First-principles data

HSE06 predicts that Mg on Hf's site near the interface of monoclinic HfO2(001) on amorphous SiO2 (depth 1.2 Å into m-HfO2 measured from interface 2, 7 O neighbours) (remark: one site in one model; this method missed its lab check) has an isotropic O-17 hyperfine coupling of the atom with the most spin (charge state +1) of -41.2 MHz.